When PdSi in Pnma (MnP-type, b < a < c, (010)[100] shear, all other stress components relaxed) is calculated with r2SCAN, the relative change in shear-plane spacing at 1.4% shear strain is 0.0 %, the relative change in shear-plane spacing at 3.5% shear strain is 0.2 %, the relative change in shear-plane spacing at 7% shear strain is 0.9 %, the relative change in shear-plane spacing at 10.5% shear strain is 1.7 %, the relative change in shear-plane spacing at 14% shear strain is 2.7 % and the relative change in shear-plane spacing at 17.5% shear strain is 3.6 %.
We ran HSE06 on r2SCAN geometries on a Zn atom (neighbours O at 1.95, 1.99, 2.03 and 2.05 Å; nearest metal Zn at 2.94 Å; 2.12 Å from the defect) at an O vacancy (charge +2; the missing O was bonded to 1 In and 4 Zn; nearest metals Zn at 2.0 Å, Zn at 2.1 Å, Zn at 2.3 Å, In at 2.4 Å and Zn at 3.0 Å) in amorphous In-Zn oxide (In:Zn = 1:3) (remark: such values missed their lab check; a learned potential made the glass; includes a lasting rearrangement of the glass) and found that its ⁶⁷Zn C_Q is 23.4 MHz and its EFG tensor asymmetry is 0.53.
We ran PBEsol on HSE06+D3(BJ) geometries on an S vacancy (charge -2; spin moment 2 μB; 1.6 Å into the monolayer MoS2 from the interface; nearest its centre are Mo at 2.4 Å, Mo at 2.5 Å and Mo at 2.5 Å) in a stack of amorphous Al2O3 on monolayer MoS2 (remark: atoms' shifts narrowly missed their lab check; one small model of the interface) and found that its initial-state Mo 3d binding energy shift due to the defect, for a single atom 2.4 Å from the defect centre is -1.44 eV, its defect-induced Mo 3d XPS binding energy shift in the initial-state approximation, averaged over 2 atoms located 2.5 Å from the center of the defect is -1.40 eV, its initial-state S 2p binding energy shift due to the defect, for a single atom 2.9 Å from the defect centre is -0.90 eV, its initial-state S 2p binding energy shift due to the defect, for a single atom 3.0 Å from the defect centre is -0.88 eV, its defect-induced S 2p XPS binding energy shift in the initial-state approximation, averaged over 2 atoms located 3.1 Å from the center of the defect is -0.86 eV and its initial-state S 2p core-level shift (CLS) in binding energy due to the defect for a single atom at 3.2 Å from its centre (lower in value of 2 inequivalent sites there) is -1.17 eV.
We ran r2SCAN on Ge substituted for the threefold-coordinated Al of a dangling bond backed by three N, near the interface of Si3N4 with the polar faces of Al0.25Ga0.75N (site in Al0.25Ga0.75N, distance to interface 1 = 0.7 Å, Al0.25Ga0.75N(0001) metal face next to Si3N4) (remark: one site in one model; not checked against measurements) and found that its passivation reaction energy (negative if exothermic) exchanging atoms with Ge and fcc Al (Fermi level at mid-gap of Al0.25Ga0.75N) is 2.33 eV.
We ran PBEsol on a vacant Al site next to a Ti atom occupying an Al lattice site in zinc-blende AlAs in F-43m (in the lowest-energy configuration along its migration path) (remark: not checked against measurements) and found that its minimum principal component of the elastic dipole tensor, charge state -2, Fermi level at the valence band maximum (positive for expansion) is -7.0 eV, its middle principal elastic dipole moment at charge -2, Fermi level at VBM (sign convention: positive expands the crystal) is -5.7 eV and its most positive principal value of the elastic dipole tensor for charge state -2, Fermi level pinned at the VBM (positive for an expansive defect) is -4.8 eV.
We ran HSE06 on r2SCAN geometries on 4H-SiC (P63mc) with a substitutional Pb concentration of 3.0×10²¹/cm³ (6.25% of C lattice sites) (charge-neutral periodic doping, hexagonal site bonded to 4 silicon atoms, cell fixed to the undoped r2SCAN lattice, dopant site symmetry 3m, no spin-orbit interaction) (remark: not checked against measurements; the structure may be peculiar to so small a cell; another form is close in energy, and other methods may prefer it; the doped cell is a semimetal) and found that its calculated mean energy of the third-lowest impurity band in the gap (above the valence band edge) is 2.25 eV, its calculated bottom of the third-lowest impurity band in the gap (above the valence band edge) is 1.80 eV, its calculated top of the third-lowest impurity band in the gap (above the valence band edge) is 3.47 eV, its filling of the third-lowest impurity band in the gap is 89 %, its share on Pb of the third-lowest impurity band in the gap is 30 % and its share on Pb's neighbors of the third-lowest impurity band in the gap is 25 %.
When Si2H6 on Mo3Si(110) with Si termination and an I precoverage of 5.9 per nm² (lateral cell area: 1.35 nm²) is calculated with rev-vdW-DF2 (remark: this method missed its lab check on clean surfaces; it may split as it lands), the surface binding energy of the adsorbate, Eb (negative if bound) is -0.26 eV.
We ran DD-PBE0 on oxygen vacancy in 3:1:2 amorphous In-Hf-Zn oxide (In:Hf:Zn cation ratio) (remark: a learned potential made the glass; not checked against measurements; in r2SCAN it would probably ionise first at most sites; a larger cell would probably lower r2SCAN's barrier at most sites) and found that its SD over sites of the lowest one-hop vacancy diffusion barrier, charge state 0 is 0.80 eV.